Simulation summary

| compound | symmetry | case | functional | remark | result |
|---|---|---|---|---|---|
| Bi2S6O21 | P-1, #2 | electron transport | r2SCAN + SOC | The electrons are so heavy that they may hop rather than move in bands, which the calculation assumes | Seebeck coefficient α for a doping density of 1e+18/cm³ at 600 K -724 μV/K; Seebeck coefficient α for a doping density of 1e+19/cm³ at 600 K -525 μV/K; Seebeck coefficient α for a doping density of 1e+20/cm³ at 600 K -326 μV/K; Seebeck coefficient α for a doping density of 1e+21/cm³ at 600 K -116 μV/K |
| ordered Mg0.2Cd0.8O | I4/m, #87 | electron transport | r2SCAN + SOC | The undoped crystal's own electrons and holes change the coefficient by 10 μV/K or more up to 10¹⁸ per cm³ at 600 K and up to 10¹⁹ at 900 K, and the second set's often at heavier doping and lower temperature too. Those values hang on the gap, and on giving electrons and holes the same relaxation time. r2SCAN usually makes a gap too narrow. HSE06 gives these bands a gap of 1.33 eV | Seebeck coefficient α for a doping density of 1e+18/cm³ at 600 K -327 μV/K; Seebeck coefficient α for a doping density of 1e+19/cm³ at 600 K -182 μV/K; Seebeck coefficient α for a doping density of 1e+20/cm³ at 600 K -57 μV/K |
| La3(TeO6)(BO3) | P63 | holes | r2SCAN + SOC | The holes are so heavy that they may hop rather than move in bands, which the calculation assumes | Seebeck coefficient α for a doping density of 1e+18/cm³ at 600 K 861 μV/K; Seebeck coefficient α for a doping density of 1e+19/cm³ at 600 K 662 μV/K; Seebeck coefficient α for a doping density of 1e+20/cm³ at 600 K 464 μV/K; Seebeck coefficient α for a doping density of 1e+21/cm³ at 600 K 269 μV/K |
| hexagonal perovskite Ba5Nb4O15 | - | positive charge carriers (holes) | HSE06 + SOC | - | Seebeck coefficient α for a doping density of 1e+18/cm³ at 600 K 809 μV/K; Seebeck coefficient α for a doping density of 1e+19/cm³ at 600 K 611 μV/K; Seebeck coefficient α for a doping density of 1e+20/cm³ at 600 K 413 μV/K; Seebeck coefficient α for a doping density of 1e+21/cm³ at 600 K 214 μV/K |
| YScN2 | R-3m, #166 | electron transport | HSE06 + SOC | - | Seebeck coefficient α for a doping density of 1e+18/cm³ at 600 K -538 μV/K; Seebeck coefficient α for a doping density of 1e+19/cm³ at 600 K -341 μV/K; Seebeck coefficient α for a doping density of 1e+20/cm³ at 600 K -159 μV/K; Seebeck coefficient α for a doping density of 1e+21/cm³ at 600 K -45 μV/K |
| Na2ZnSiO4 (sodium zinc orthosilicate) | Pc, #7 | positive charge carriers (holes) | HSE06 + SOC | The holes are so heavy that they may hop rather than move in bands, which the calculation assumes | Seebeck coefficient α for a doping density of 1e+18/cm³ at 600 K 821 μV/K; Seebeck coefficient α for a doping density of 1e+19/cm³ at 600 K 623 μV/K; Seebeck coefficient α for a doping density of 1e+20/cm³ at 600 K 425 μV/K; Seebeck coefficient α for a doping density of 1e+21/cm³ at 600 K 229 μV/K |
| Rb2Au3Tl | Pmma, #51 | electron transport | HSE06 + SOC | - | Seebeck coefficient α for a doping density of 1e+18/cm³ at 600 K -8 μV/K; Seebeck coefficient α for a doping density of 1e+19/cm³ at 600 K -8 μV/K; Seebeck coefficient α for a doping density of 1e+20/cm³ at 600 K -11 μV/K; Seebeck coefficient α for a doping density of 1e+21/cm³ at 600 K -35 μV/K |
| Li2ZnSn | Fm-3m, #225 | electron transport | HSE06 + SOC | - | Seebeck coefficient α for a doping density of 1e+18/cm³ at 600 K 3 μV/K; Seebeck coefficient α for a doping density of 1e+19/cm³ at 600 K 3 μV/K; Seebeck coefficient α for a doping density of 1e+20/cm³ at 600 K 3 μV/K; Seebeck coefficient α for a doping density of 1e+21/cm³ at 600 K 3 μV/K |
| α-barium pentafluoroaluminate | - | electron transport | HSE06 + SOC | - | Seebeck coefficient α for a doping density of 1e+18/cm³ at 600 K -492 μV/K; Seebeck coefficient α for a doping density of 1e+19/cm³ at 600 K -296 μV/K; Seebeck coefficient α for a doping density of 1e+20/cm³ at 600 K -124 μV/K |
| C3H4LiN7O | P-1, #2 | positive charge carriers (holes) | r2SCAN + SOC | - | Seebeck coefficient α for a doping density of 1e+18/cm³ at 600 K 766 μV/K; Seebeck coefficient α for a doping density of 1e+19/cm³ at 600 K 568 μV/K; Seebeck coefficient α for a doping density of 1e+20/cm³ at 600 K 368 μV/K; Seebeck coefficient α for a doping density of 1e+21/cm³ at 600 K 163 μV/K |
| FeGeSe | P2_1/c, #14 | electron transport | r2SCAN + SOC | The undoped crystal's own electrons and holes change the coefficient by 10 μV/K or more up to 10¹⁹ per cm³ at 600 K and up to 10²⁰ at 900 K, and the second set's often at heavier doping and lower temperature too. Those values hang on the gap, and on giving electrons and holes the same relaxation time. r2SCAN usually makes a gap too narrow | Seebeck coefficient α for a doping density of 1e+18/cm³ at 600 K -233 μV/K; Seebeck coefficient α for a doping density of 1e+19/cm³ at 600 K -385 μV/K; Seebeck coefficient α for a doping density of 1e+20/cm³ at 600 K -316 μV/K; Seebeck coefficient α for a doping density of 1e+21/cm³ at 600 K -136 μV/K |
| CaCl2·2H2O | Pbcn, #60 | electron transport | r2SCAN + SOC | - | Seebeck coefficient α for a doping density of 1e+18/cm³ at 600 K -487 μV/K; Seebeck coefficient α for a doping density of 1e+19/cm³ at 600 K -291 μV/K; Seebeck coefficient α for a doping density of 1e+20/cm³ at 600 K -120 μV/K |
| Pb2Ti3O8 | C2/m, #12 | electron transport | r2SCAN + SOC | - | Seebeck coefficient α for a doping density of 1e+18/cm³ at 600 K -669 μV/K; Seebeck coefficient α for a doping density of 1e+19/cm³ at 600 K -471 μV/K; Seebeck coefficient α for a doping density of 1e+20/cm³ at 600 K -280 μV/K; Seebeck coefficient α for a doping density of 1e+21/cm³ at 600 K -127 μV/K |
| ZrTeO5 | C2/c, #15 | electron transport | r2SCAN + SOC | - | Seebeck coefficient α for a doping density of 1e+18/cm³ at 600 K -519 μV/K; Seebeck coefficient α for a doping density of 1e+19/cm³ at 600 K -322 μV/K; Seebeck coefficient α for a doping density of 1e+20/cm³ at 600 K -144 μV/K |
| Bi3SbS6 | P2_1/m, #11 | positive charge carriers (holes) | r2SCAN + SOC | The undoped crystal's own electrons and holes change the coefficient by 10 μV/K or more up to 10¹⁹ per cm³ at 900 K, and the second set's often at heavier doping and lower temperature too. Those values, of which some even have their sign reversed, hang on the gap, and on giving electrons and holes the same relaxation time. r2SCAN usually makes a gap too narrow. HSE06 gives these bands a gap of 1.19 eV | Seebeck coefficient α for a doping density of 1e+18/cm³ at 600 K 706 μV/K; Seebeck coefficient α for a doping density of 1e+19/cm³ at 600 K 512 μV/K; Seebeck coefficient α for a doping density of 1e+20/cm³ at 600 K 317 μV/K; Seebeck coefficient α for a doping density of 1e+21/cm³ at 600 K 138 μV/K |
| Ge7Si25 | P1, #1 | positive charge carriers (holes) | HSE06 + SOC | - | Seebeck coefficient α for a doping density of 1e+18/cm³ at 600 K 560 μV/K; Seebeck coefficient α for a doping density of 1e+19/cm³ at 600 K 363 μV/K; Seebeck coefficient α for a doping density of 1e+20/cm³ at 600 K 183 μV/K; Seebeck coefficient α for a doping density of 1e+21/cm³ at 600 K 63 μV/K |
| C16H12Ag2N8 | P-1, #2 | electron transport | HSE06 + SOC | The electrons are so heavy that they may hop rather than move in bands, which the calculation assumes | Seebeck coefficient α for a doping density of 1e+18/cm³ at 600 K -701 μV/K; Seebeck coefficient α for a doping density of 1e+19/cm³ at 600 K -503 μV/K; Seebeck coefficient α for a doping density of 1e+20/cm³ at 600 K -303 μV/K; Seebeck coefficient α for a doping density of 1e+21/cm³ at 600 K -91 μV/K |
| InS (indium monosulfide) | R3m, #160 | electron transport | r2SCAN + SOC | - | Seebeck coefficient α for a doping density of 1e+18/cm³ at 600 K -369 μV/K; Seebeck coefficient α for a doping density of 1e+19/cm³ at 600 K -183 μV/K; Seebeck coefficient α for a doping density of 1e+20/cm³ at 600 K -66 μV/K |
| Ag6GeO4(SO4) | I4_1/amd, #141 | positive charge carriers (holes) | r2SCAN + SOC | The undoped crystal's own electrons and holes change the coefficient by 10 μV/K or more up to 10²⁰ per cm³ at 300 K, up to 10²⁰ at 600 K and up to 10²¹ at 900 K, and the second set's often at heavier doping and lower temperature too. Those values, of which some even have their sign reversed, hang on the gap, and on giving electrons and holes the same relaxation time. r2SCAN usually makes a gap too narrow. HSE06 gives these bands a gap of 0.78 eV | Seebeck coefficient α for a doping density of 1e+18/cm³ at 600 K -56 μV/K; Seebeck coefficient α for a doping density of 1e+19/cm³ at 600 K -47 μV/K; Seebeck coefficient α for a doping density of 1e+20/cm³ at 600 K 46 μV/K; Seebeck coefficient α for a doping density of 1e+21/cm³ at 600 K 62 μV/K |
| ZnTiTeO6 | P-31c | holes | r2SCAN + SOC | The holes are so heavy that they may hop rather than move in bands, which the calculation assumes | Seebeck coefficient α for a doping density of 1e+18/cm³ at 600 K 864 μV/K; Seebeck coefficient α for a doping density of 1e+19/cm³ at 600 K 666 μV/K; Seebeck coefficient α for a doping density of 1e+20/cm³ at 600 K 467 μV/K; Seebeck coefficient α for a doping density of 1e+21/cm³ at 600 K 268 μV/K |
| Bi2SiO5 (bismuth metasilicate) | Cmc2_1, #36 | positive charge carriers (holes) | r2SCAN + SOC | - | Seebeck coefficient α for a doping density of 1e+18/cm³ at 600 K 691 μV/K; Seebeck coefficient α for a doping density of 1e+19/cm³ at 600 K 493 μV/K; Seebeck coefficient α for a doping density of 1e+20/cm³ at 600 K 299 μV/K; Seebeck coefficient α for a doping density of 1e+21/cm³ at 600 K 132 μV/K |
| Nb2Se9 | P-1 | holes | HSE06 + SOC | - | Seebeck coefficient α for a doping density of 1e+18/cm³ at 600 K 727 μV/K; Seebeck coefficient α for a doping density of 1e+19/cm³ at 600 K 528 μV/K; Seebeck coefficient α for a doping density of 1e+20/cm³ at 600 K 331 μV/K; Seebeck coefficient α for a doping density of 1e+21/cm³ at 600 K 142 μV/K |
| Zn2Pt3O8 | C2/m | electrons | r2SCAN + SOC | - | Seebeck coefficient α for a doping density of 1e+18/cm³ at 600 K -728 μV/K; Seebeck coefficient α for a doping density of 1e+19/cm³ at 600 K -530 μV/K; Seebeck coefficient α for a doping density of 1e+20/cm³ at 600 K -333 μV/K; Seebeck coefficient α for a doping density of 1e+21/cm³ at 600 K -145 μV/K |
| Y2MgGe2 | P4/mbm, #127 | electron transport | r2SCAN + SOC | The undoped crystal's own electrons and holes change the coefficient by 10 μV/K or more up to 10²¹ per cm³ at 300 K, up to 10²¹ at 600 K and up to 10²¹ at 900 K, and the second set's often at heavier doping and lower temperature too. Those values, of which some even have their sign reversed, hang on the overlap, and on giving electrons and holes the same relaxation time. r2SCAN can close a real gap. HSE06 gives these bands no gap | Seebeck coefficient α for a doping density of 1e+18/cm³ at 600 K 4 μV/K; Seebeck coefficient α for a doping density of 1e+19/cm³ at 600 K 4 μV/K; Seebeck coefficient α for a doping density of 1e+20/cm³ at 600 K 5 μV/K; Seebeck coefficient α for a doping density of 1e+21/cm³ at 600 K 6 μV/K |